- NbMnCoGa (space group F-43m), neutral vacant Co site, relative to the pure elements, supercell of 32 atoms: r2SCAN E_form 2.06 eV